Relaxed structures from a DFT study of the etch step (*Ge)SiH3 + H(g) → *Ge• + SiH4(g) (H• breaking the last Si-Ge back bond, from the Si side) on Ge(111), with one H on each top Ge atom

They can include metastable forms and reference structures, such as a clean host or a free molecule. Learned potentials proposed many of the starting structures, and made any amorphous part.

A slab (Ge54H20Si), relaxed in r2SCAN+rVV10 with the first 27 atoms held:
75
Lattice="11.9997 0 0 -5.9999 10.3921 0 0 0 25" pbc="T T F"
H 0 0 6
H 4 0 6
H 8 0 6
H -2 3.464 6
H 2 3.464 6
H 6 3.464 6
H -4 6.928 6
H 0 6.928 6
H 4 6.928 6
Ge 0 0 7.541
Ge 4 0 7.541
Ge 8 0 7.541
Ge -2 3.464 7.541
Ge 2 3.464 7.541
Ge 6 3.464 7.541
Ge -4 6.928 7.541
Ge 0 6.928 7.541
Ge 4 6.928 7.541
Ge 0 2.309 8.358
Ge 4 2.309 8.358
Ge 8 2.309 8.358
Ge -2 5.773 8.358
Ge 2 5.773 8.358
Ge 6 5.773 8.358
Ge -4 9.237 8.358
Ge 0 9.237 8.358
Ge 4 9.237 8.358
Ge 0.003 2.309 10.793
Ge 4.002 2.311 10.794
Ge 8.001 2.308 10.793
Ge -1.998 5.77 10.794
Ge 2.002 5.775 10.792
Ge 6.006 5.772 10.793
Ge -3.998 9.239 10.791
Ge 0.005 9.237 10.793
Ge 4.003 9.236 10.794
Ge 2.004 1.156 11.608
Ge 6.004 1.153 11.607
Ge 10.003 1.153 11.609
Ge 0.005 4.617 11.61
Ge 4.003 4.62 11.605
Ge 8.005 4.617 11.612
Ge -1.994 8.081 11.606
Ge 2.005 8.082 11.61
Ge 6.006 8.08 11.608
Ge 2.009 1.154 14.048
Ge 6.006 1.152 14.046
Ge 10.006 1.152 14.05
Ge 4.006 4.623 14.046
Ge -1.992 8.08 14.046
Ge 2.013 8.079 14.049
Ge 6.003 8.078 14.046
Ge 0.008 4.616 14.05
Ge 8.007 4.617 14.052
Ge -1.991 3.461 14.834
Ge 2.011 3.462 14.832
Ge 6.007 3.461 14.83
Ge -3.992 6.927 14.834
Ge 0.01 6.925 14.832
Ge -5.99 10.389 14.829
Ge -1.992 10.388 14.832
Ge 2.008 10.388 14.831
Ge 4.008 6.925 14.86
H 8.003 -0.001 16.373
H -1.987 3.46 16.376
H 2.013 3.456 16.375
H 6.01 3.455 16.373
H -3.986 6.929 16.376
H 0.006 6.926 16.373
H -5.983 10.39 16.371
H -1.987 10.385 16.374
Si 4.015 6.927 17.238
H 5.207 6.195 17.739
H 2.788 6.266 17.75
H 4.058 8.325 17.739

A slab (Ge54H20Si), relaxed in r2SCAN+rVV10 with the first 27 atoms held:
75
Lattice="11.9997 0 0 -5.9999 10.3921 0 0 0 25" pbc="T T F"
H 0 0 6
H 4 0 6
H 8 0 6
H -2 3.464 6
H 2 3.464 6
H 6 3.464 6
H -4 6.928 6
H 0 6.928 6
H 4 6.928 6
Ge 0 0 7.541
Ge 4 0 7.541
Ge 8 0 7.541
Ge -2 3.464 7.541
Ge 2 3.464 7.541
Ge 6 3.464 7.541
Ge -4 6.928 7.541
Ge 0 6.928 7.541
Ge 4 6.928 7.541
Ge 0 2.309 8.358
Ge 4 2.309 8.358
Ge 8 2.309 8.358
Ge -2 5.773 8.358
Ge 2 5.773 8.358
Ge 6 5.773 8.358
Ge -4 9.237 8.358
Ge 0 9.237 8.358
Ge 4 9.237 8.358
Ge 0.002 2.308 10.795
Ge 4.002 2.308 10.794
Ge 8.002 2.308 10.795
Ge -1.998 5.772 10.795
Ge 2.002 5.772 10.794
Ge 6.002 5.772 10.794
Ge -3.998 9.236 10.794
Ge 0.002 9.236 10.794
Ge 4.002 9.236 10.794
Ge 2.003 1.152 11.61
Ge 6.003 1.152 11.61
Ge 10.003 1.152 11.613
Ge 0.004 4.616 11.613
Ge 4.003 4.616 11.61
Ge 8.003 4.616 11.613
Ge -1.996 8.08 11.61
Ge 2.003 8.08 11.609
Ge 6.004 8.08 11.609
Ge 2.005 1.151 14.049
Ge 6.005 1.151 14.049
Ge 4.005 4.62 14.05
Ge -1.995 8.079 14.049
Ge 2.01 8.076 14.049
Ge 6 8.077 14.049
Ge 10.004 1.151 14.053
Ge 0.005 4.615 14.053
Ge 8.004 4.616 14.054
Ge -1.994 3.46 14.835
Ge 2.008 3.46 14.833
Ge 6.004 3.46 14.833
Ge -3.995 6.926 14.833
Ge 0.007 6.925 14.833
Ge -5.993 10.386 14.833
Ge -1.994 10.388 14.831
Ge 2.005 10.386 14.833
Ge 4.006 6.924 14.864
H -1.991 3.458 16.377
H 2.009 3.451 16.375
H 6.005 3.455 16.375
H -3.986 6.928 16.375
H 0.008 6.926 16.375
H -5.988 10.384 16.375
H -1.991 10.387 16.373
H 2.001 10.39 16.375
Si 4.015 6.928 17.244
H 5.311 6.4 17.743
H 3.831 8.316 17.743
H 2.911 6.075 17.757

A slab (Ge54H20Si), relaxed in r2SCAN+rVV10 with the first 27 atoms held:
75
Lattice="11.9997 0 0 -5.9999 10.3921 0 0 0 27.5" pbc="T T F"
H 0 0 6
H 4 0 6
H 8 0 6
H -2 3.464 6
H 2 3.464 6
H 6 3.464 6
H -4 6.928 6
H 0 6.928 6
H 4 6.928 6
Ge 0 0 7.541
Ge 4 0 7.541
Ge 8 0 7.541
Ge -2 3.464 7.541
Ge 2 3.464 7.541
Ge 6 3.464 7.541
Ge -4 6.928 7.541
Ge 0 6.928 7.541
Ge 4 6.928 7.541
Ge 0 2.309 8.358
Ge 4 2.309 8.358
Ge 8 2.309 8.358
Ge -2 5.773 8.358
Ge 2 5.773 8.358
Ge 6 5.773 8.358
Ge -4 9.237 8.358
Ge 0 9.237 8.358
Ge 4 9.237 8.358
Ge 0.002 2.308 10.795
Ge 4.002 2.308 10.794
Ge 8.003 2.308 10.795
Ge -1.998 5.772 10.795
Ge 2.002 5.772 10.794
Ge 6.002 5.772 10.794
Ge -3.997 9.236 10.794
Ge 0.002 9.236 10.794
Ge 4.002 9.237 10.794
Ge 2.004 1.153 11.61
Ge 6.004 1.153 11.61
Ge 10.004 1.153 11.613
Ge 0.004 4.617 11.613
Ge 4.004 4.616 11.61
Ge 8.003 4.617 11.613
Ge -1.996 8.081 11.61
Ge 2.003 8.081 11.609
Ge 6.004 8.081 11.609
Ge 2.005 1.151 14.049
Ge 6.005 1.152 14.049
Ge 4.005 4.62 14.049
Ge -1.994 8.08 14.049
Ge 2.01 8.077 14.048
Ge 6.001 8.078 14.049
Ge 10.005 1.151 14.054
Ge 0.005 4.616 14.053
Ge 8.005 4.616 14.053
Ge -1.993 3.46 14.835
Ge 2.008 3.46 14.833
Ge 6.005 3.46 14.834
Ge -3.994 6.926 14.832
Ge 0.008 6.926 14.833
Ge -5.993 10.387 14.834
Ge -1.993 10.389 14.831
Ge 2.006 10.387 14.833
Ge 4.007 6.924 14.862
H -1.991 3.459 16.377
H 2.01 3.455 16.375
H 6.008 3.453 16.376
H -3.988 6.927 16.375
H 0.006 6.926 16.375
H -5.986 10.388 16.376
H -1.991 10.388 16.373
H 2.005 10.387 16.375
Si 4.015 6.925 17.24
H 5.202 6.187 17.743
H 4.064 8.321 17.744
H 2.784 6.268 17.751

A slab (Ge54H21Si, net moment 1 μB), relaxed in r2SCAN+rVV10 with the first 27 atoms held:
76
Lattice="11.9997 0 0 -5.9999 10.3921 0 0 0 27.5" pbc="T T F"
H 0 0 6
H 4 0 6
H 8 0 6
H -2 3.464 6
H 2 3.464 6
H 6 3.464 6
H -4 6.928 6
H 0 6.928 6
H 4 6.928 6
Ge 0 0 7.541
Ge 4 0 7.541
Ge 8 0 7.541
Ge -2 3.464 7.541
Ge 2 3.464 7.541
Ge 6 3.464 7.541
Ge -4 6.928 7.541
Ge 0 6.928 7.541
Ge 4 6.928 7.541
Ge 0 2.309 8.358
Ge 4 2.309 8.358
Ge 8 2.309 8.358
Ge -2 5.773 8.358
Ge 2 5.773 8.358
Ge 6 5.773 8.358
Ge -4 9.237 8.358
Ge 0 9.237 8.358
Ge 4 9.237 8.358
Ge 0.001 2.308 10.795
Ge 4.001 2.305 10.792
Ge 8.002 2.308 10.795
Ge -1.998 5.772 10.795
Ge 2.002 5.772 10.797
Ge 6.001 5.772 10.797
Ge -3.996 9.238 10.792
Ge -0.001 9.238 10.792
Ge 4.002 9.236 10.797
Ge 2.003 1.152 11.61
Ge 6.003 1.153 11.61
Ge 10.003 1.153 11.613
Ge 0.003 4.617 11.613
Ge 4.003 4.615 11.61
Ge 8.003 4.617 11.614
Ge -1.997 8.081 11.61
Ge 2.002 8.081 11.61
Ge 6.004 8.081 11.61
Ge 2.003 1.152 14.049
Ge 6.004 1.153 14.049
Ge -1.997 8.079 14.049
Ge 10.004 1.151 14.054
Ge 0.005 4.616 14.054
Ge 4.004 4.62 14.059
Ge 8.003 4.616 14.054
Ge 2.007 8.078 14.059
Ge 6.001 8.078 14.059
Ge -1.995 3.46 14.834
Ge 2.006 3.459 14.834
Ge 6.005 3.46 14.835
Ge -3.994 6.925 14.835
Ge 0.004 6.926 14.834
Ge 4.005 6.925 14.847
Ge -5.993 10.388 14.834
Ge -1.995 10.389 14.83
Ge 2.004 10.389 14.834
H 0.014 0.003 16.376
H 8 0.004 16.376
H 2.005 3.449 16.376
H 6.011 3.45 16.377
H -1.993 3.459 16.376
H -3.983 6.925 16.377
H -0.004 6.925 16.376
H -1.992 10.387 16.372
H 2.751 6.227 17.859
H 5.179 6.21 17.899
H 3.98 8.321 17.876
Si 3.962 6.92 18.361
H 3.939 6.921 19.847
